With r²SCAN, we obtain for a Zn atom (bonded to 4 O; 3.69 Å from the defect) at interstitial H (charge -1; as a hydroxyl; nearest metals Zn at 2.2 Å, In at 2.6 Å, Ga at 2.6 Å, In at 2.7 Å and In at 2.8 Å) in a-InGaZnO4 cooled at a rate of 3 × 10¹² K/s (remark: such values missed their lab check; a learned potential made the glass; metals trap two of the electrons, and in HSE06 such forms are almost never as stable as charge +1; includes a lasting rearrangement of the glass) a ⁶⁷Zn NMR quadrupolar coupling parameter C_Q of 14.5 MHz and an asymmetry parameter of the nuclear quadrupole interaction of 0.88.